Pt$_2$PdNiSi$_4$ (Pm), at p = 12 GPa by GGA-PBE => cell volume per atom 13.7 A^3/atom